First-principles data

compound; case; method; remark; result
initially clean Si(111)-(2×2) adatom–rest-atom surface after adsorption of 10.4 Cl atoms per nm²; 1.53 nm² cell; r²SCAN+rVV10; a rebuilt layer, which a real surface needn't reach; "mean net atomic charge (Bader) of added Cl with 1 Si neighbors -0.75 e; average Cl–Si distance for added Cl with 1 bonded Si neighbours 2.056 Å"
α-quartz SiO2(10-10) with 7.6 vicinal silanols per nm², after adsorbing 1.5 HCl per nm²; 1.31 nm² cell; r²SCAN+rVV10; -; "mean net atomic charge (Bader) of added Cl with 1 H neighbors -0.46 e; average Cl–H distance for added Cl with 1 bonded H neighbours 1.341 Å"
HBr-adsorbed rutile GeO2(110) (surface density 8.4 HBr nm⁻², no preadsorbed species); 1.07 nm² cell; r²SCAN+rVV10; "a rebuilt layer, which a real surface needn't reach; sensitive to the slab's thickness"; "mean net atomic charge (Bader) of added H with 1 O neighbors 0.63 e; average H–O distance for added H with 1 bonded O neighbours 0.980 Å"
initially bare GaAs(110), after adsorbing 0.7 O per nm²; 1.35 nm² cell; r²SCAN+rVV10; a rebuilt layer, which a real surface needn't reach; "mean net atomic charge (Bader) of added O with 3 Ga neighbors -1.28 e; average O–Ga distance for added O with 3 bonded Ga neighbours 1.972 Å"
initially bare Mo(211), after adsorbing 4.1 Br per nm²; 0.97 nm² cell; r²SCAN+rVV10; r2SCAN+rVV10's magnetism here may be an artefact; "mean net atomic charge (Bader) of added Br with 2 Mo neighbors -0.55 e; average Br–Mo distance for added Br with 2 bonded Mo neighbours 2.596 Å"